DFT results

SO3 (Pnma) was studied in hybrid DFT (HSE06) (remark: doubtful: it relaxed to a cell whose proportions differ from the given one's by over 8%), where its theoretical energy gap equals 2.51 eV.

BeNa2GeSe3S (P1) (biaxially strained by +0.75% in the (001) plane) was studied in GLLB-SC, where its theoretical energy gap equals 3.63 eV.

MoSTe (R3m) (biaxially strained by +2% in the (0001) plane) was studied in HSE06+D3(BJ), where its theoretical energy gap equals 0.71 eV.

VAsO5 (P4/nmm) (keeping the VPO5 lattice) was studied in GW (G0W0 from HSE06), where its theoretical energy gap equals 4.44 eV.

Within GFN1-xTB (tight binding), 4H-GeC is found to have a theoretical energy gap of 3.01 eV.

Within HISS, Zr2TiRh3 intermetallic (P4/mmm) is found to have a theoretical energy gap of 0.00 eV.

Within optB88-vdW, Ba2HFCl2 (P-4m2) is found to have a theoretical energy gap of 4.27 eV.

SnGe3C2 (Cm) was studied in HSE12s, where its theoretical energy gap equals 0.00 eV.

Within B1WC, PdGeS4 (P2/m) (2 GPa) is found to have a theoretical energy gap of 0.82 eV.

Within hybrid DFT (HSE06), Cu3PtCd8 intermetallic (Pm-3m) is found to have a theoretical energy gap of 0.00 eV.

Ga4As3Bi (P-43m) was studied in hybrid DFT (HSE06), where its theoretical energy gap equals 0.28 eV.

Within HSEsol, TiMo2S3Se3 (R3) (keeping the Zr2TiS3Se3 lattice) is found to have a theoretical energy gap of 0.00 eV.